Within r2SCAN ΔSCF on r2SCAN+rVV10 geometries, a Hf atom (in C4H12HfN2; bonded to 2 N, and to 3 O of the surface) of the adsorbed product of the step Hf(NMe2)3* → Hf(NMe2)2* + NMe2* (earlier: Hf(NMe2)4 dissociates at its bond to NMe2) on bare monoclinic HfO2(-111) (coverage 0.76 per nm²) (remark: not checked against measurements; the product may have lower forms; less sure for a transition metal in a compound) is found to have a Hf 4f7/2 core-level binding energy shift relative to hafnium bonded to 4 nitrogen atoms in gas-phase tetrakis(dimethylamido)hafnium of 0.62 eV, a Hf 4f7/2 core-level shift, initial-state term, relative to Hf with 4 N neighbors in gaseous Hf[N(CH3)2]4 of 1.51 eV and a Hf 4f7/2 final-state shift ΔE$_{fs}$, referenced to Hf bonded to 4 N in the free Hf(NMe2)4 molecule of -0.89 eV.